| Compound | Space group | Case | Method | Remark | Result |
|---|---|---|---|---|---|
| Rb2Bi2(SeO3)3F2 | Cm | F on O's site, site 2a at 0.94 0 0.42 | r²SCAN with HSE06 band edges | further charges may be stable | transition level above valence band (+1/0) 2.29 eV; transition level below conduction band (+1/0) 2.24 eV; transition level above valence band (0/-1) 2.63 eV; transition level below conduction band (0/-1) 1.90 eV |
| Ca3SrGe2 | Pmc2_1 | La-for-Sr substitution | hybrid DFT (HSE06) | - | transition level above valence band (+1/0) 0.82 eV; transition level below conduction band (+1/0) 0.00 eV |
| Pd2La2O5 | P4_2/m | H interstitial | DD-RSH-CAM | - | transition level above valence band (+1/0) 2.69 eV; transition level below conduction band (+1/0) 1.07 eV; transition level above valence band (0/-1) 2.97 eV; transition level below conduction band (0/-1) 0.79 eV |
| Si2ON2 | Cmc21 | Ni on Si's site | hybrid DFT (HSE06) | further charges may be stable | transition level above valence band (+1/0) 0.46 eV; transition level below conduction band (+1/0) 6.13 eV; transition level above valence band (0/-1) 1.10 eV; transition level below conduction band (0/-1) 5.48 eV; transition level above valence band (-1/-2) 3.34 eV; transition level below conduction band (-1/-2) 3.25 eV |
| MgSeO4 (magnesium selenate) | Cmcm | Mg vacancy defect | hybrid DFT (HSE06) | - | transition level above valence band (+2/0) 0.12 eV; transition level below conduction band (+2/0) 5.22 eV; transition level above valence band (0/-1) 1.16 eV; transition level below conduction band (0/-1) 4.18 eV; transition level above valence band (-1/-2) 1.80 eV; transition level below conduction band (-1/-2) 3.55 eV |
| bridgmanite (MgSiO3) | Pnma | Al on Si's site | r²SCAN with HSE06 band edges | further charges may be stable | transition level above valence band (0/-1) 1.31 eV; transition level below conduction band (0/-1) 6.62 eV |
| cuprite (dicopper oxide) | - | Zn-for-Cu substitution | hybrid DFT (HSE06) | - | transition level above valence band (+1/0) 1.38 eV; transition level below conduction band (+1/0) 0.65 eV; transition level above valence band (0/-1) 2.01 eV; transition level below conduction band (0/-1) 0.02 eV |
| Nb3Bi7O18 | P1 | native Nb interstitial | DD-RSH-CAM | - | transition level above valence band (+5/+1) 3.33 eV; transition level below conduction band (+5/+1) 0.51 eV |
| Hf2N2S | Immm | Nb-for-Hf substitution | hybrid DFT (HSE06) | further charges may be stable | transition level above valence band (+1/0) 2.04 eV; transition level below conduction band (+1/0) 1.16 eV; transition level above valence band (0/-1) 2.42 eV; transition level below conduction band (0/-1) 0.78 eV; transition level above valence band (-1/-3) 3.16 eV; transition level below conduction band (-1/-3) 0.05 eV |
| silicon-I | - | Pt–Li complex (Pt_Si–Li_i) | DFT (r2SCAN) | at or just beyond a band edge in HSE06 | transition level above valence band (+2/+1) -0.10 eV |
| BiGaIr2S6 | P21/m | Pb on Bi's site | r²SCAN with HSE06 band edges | - | transition level above valence band (0/-1) 0.04 eV; transition level below conduction band (0/-1) 1.61 eV |
| SnPt2Ti2Si | Pm | Si vacancy defect, at (0.25, 0, 0.24), Wyckoff 1a | r²SCAN with HSE06 band edges | further charges may be stable | transition level above valence band (-2/-3) 1.02 eV; transition level below conduction band (-2/-3) 0.42 eV; transition level above valence band (-3/-4) 1.24 eV; transition level below conduction band (-3/-4) 0.20 eV |
| HfZrO4 (HZO) | Pc | F–vacancy complex (F_O–Vac_Hf), ordered alloy structure | hybrid DFT (HSE06) | the host may rearrange around F_O–v_Hf(0); F_O–v_Hf can rearrange into a lower defect | transition level above valence band (0/-3) 1.70 eV; transition level below conduction band (0/-3) 3.88 eV |
| DyMoO4Cl | C2/m | Zr on Dy's site | hybrid DFT (HSE06) | further charges may be stable; 4f levels left out | transition level above valence band (+1/0) 2.97 eV; transition level below conduction band (+1/0) 0.83 eV |
| ZnHg2Te3 | Cc | Te vacancy defect, at (0.14, 0.08, 0.38), Wyckoff 4a | DD-RSH-CAM | - | transition level above valence band (+2/0) 0.45 eV; transition level below conduction band (+2/0) 0.43 eV |
| Ga2MgSiN4 | I-42m | Tm-for-Mg substitution | hybrid DFT (HSE06) | 4f levels left out | transition level above valence band (+1/0) 4.15 eV; transition level below conduction band (+1/0) 0.05 eV |
| CsLiSO4 (caesium lithium sulphate) | Pnma | F-for-O substitution, 4c position, (x, y, z) = (0.04, 0.25, 0.58) | hybrid DFT (HSE06) | The perfect crystal gains by a distortion that a defect or a carrier set off in another calculation, so it is probably unstable at 0 K, and these numbers are for the undistorted form | transition level above valence band (+1/-1) 3.61 eV; transition level below conduction band (+1/-1) 3.52 eV |
| Al2GaAs3 | Cc | As vacancy defect, at (0.37, 0.42, 0.12), Wyckoff 4a | r²SCAN with HSE06 band edges | further charges may be stable | transition level above valence band (-1/-2) 1.72 eV; transition level below conduction band (-1/-2) 0.36 eV; transition level above valence band (-2/-3) 2.00 eV; transition level below conduction band (-2/-3) 0.08 eV |
| Sr2ZnPdO5 | Cmc21 | Sr vacancy, site 4a at 0 0.1 0 | r²SCAN with HSE06 band edges | further charges may be stable | transition level above valence band (+2/0) 0.15 eV; transition level below conduction band (+2/0) 1.76 eV; transition level above valence band (0/-2) 0.94 eV; transition level below conduction band (0/-2) 0.98 eV |
| GaSe (gallium(II) selenide) | P-6m2 | Cl-for-Se substitution, at (x, y, z) = (0, 0, 0.35), Wyckoff 2g | hybrid DFT (HSE06) | - | transition level above valence band (+1/0) 1.24 eV; transition level below conduction band (+1/0) 0.60 eV; transition level above valence band (0/-1) 1.31 eV; transition level below conduction band (0/-1) 0.53 eV |
| AlScN2 | Pmc2_1 | Fe-for-Sc substitution | r²SCAN with HSE06 band edges | - | transition level above valence band (+3/+2) 0.01 eV; transition level below conduction band (+3/+2) 4.22 eV; transition level above valence band (+2/+1) 0.51 eV; transition level below conduction band (+2/+1) 3.72 eV; transition level above valence band (+1/0) 0.93 eV; transition level below conduction band (+1/0) 3.30 eV |
| zircon-type YAsO4 | I41/amd | Mg on Y's site | hybrid DFT (HSE06) | further charges may be stable | transition level above valence band (0/-1) 0.87 eV; transition level below conduction band (0/-1) 5.24 eV |
| 2H-molybdenum(IV) sulfide | - | Br-for-S substitution | r²SCAN+rVV10 with HSE06 band edges | - | transition level above valence band (+1/0) 0.99 eV; transition level below conduction band (+1/0) 0.48 eV; transition level above valence band (0/-1) 1.39 eV; transition level below conduction band (0/-1) 0.09 eV |
| cubic scandium(III) oxide | - | Sc vacancy defect | hybrid DFT (HSE06) | - | transition level above valence band (0/-3) 1.77 eV; transition level below conduction band (0/-3) 3.92 eV |
| CH10AlFN2O6P2 | Cmcm | S-for-F substitution | hybrid DFT (HSE06) | - | transition level above valence band (0/-1) 3.63 eV; transition level below conduction band (0/-1) 3.70 eV |
| baddeleyite-type titania | - | Al-for-Ti substitution | hybrid DFT (HSE06) | - | transition level above valence band (+1/0) 0.54 eV; transition level below conduction band (+1/0) 3.30 eV; transition level above valence band (0/-1) 0.74 eV; transition level below conduction band (0/-1) 3.10 eV |
| Ga2CaAs2 | P6_3/mmc | Sn-for-As substitution | r²SCAN with HSE06 band edges | - | transition level above valence band (0/-1) 0.01 eV; transition level below conduction band (0/-1) 0.47 eV |
| SrMg3TiN4 | I41/a | Nb on Ti's site | hybrid DFT (HSE06) | further charges may be stable | transition level above valence band (+1/0) 3.18 eV; transition level below conduction band (+1/0) 0.41 eV; transition level above valence band (0/-1) 3.36 eV; transition level below conduction band (0/-1) 0.23 eV |
| Cu2MgO4 | I41/a | Li on Mg's site | r²SCAN with HSE06 band edges | - | transition level above valence band (+1/-1) 0.77 eV; transition level below conduction band (+1/-1) 1.35 eV |
| Li8TaNb7O24 | R3 | W on Ta's site | DD-RSH-CAM | - | transition level above valence band (+1/0) 4.66 eV; transition level below conduction band (+1/0) 1.54 eV; transition level above valence band (0/-1) 4.85 eV; transition level below conduction band (0/-1) 1.35 eV |
| CuSrSbOSe2 | P2_1/m | Sn-for-Sb substitution | r²SCAN with HSE06 band edges | - | transition level above valence band (0/-1) 0.06 eV; transition level below conduction band (0/-1) 1.81 eV |
| SnTiCa2Si2O10 | P-1 | Ca vacancy defect | hybrid DFT (HSE06) | - | transition level above valence band (-1/-2) 1.56 eV; transition level below conduction band (-1/-2) 3.49 eV |